Simulation summary

compound  case  theory  remark  result
Mo (110), bare  reaction Mo(C6H6)2 → C12H11Mo* + H* (by C-H scission), slab cell with a surface area of 1.12 nm²  optB88-vdW//r2SCAN+rVV10  r2SCAN+rVV10 missed its lab check on barriers; crowded by its periodic images; the adsorbed molecule has a nearly broken bond  transition-state energy relative to the adsorbed state 1.09 eV
dimerized Si(100)-(2×1) surface saturated with one H atom per dimer atom  reaction Si-H* + HfCp2Cl2 → Si-Hf(C5H5)Cl2* + CpH (HfCp2Cl2 = dichlorobis(cyclopentadienyl)hafnium), slab cell with a surface area of 1.18 nm²  ωB97M-V//r2SCAN+rVV10  r2SCAN+rVV10 missed its lab check on barriers  transition-state energy relative to the adsorbed state 2.44 eV; transition-state energy relative to the separated reactants 1.70 eV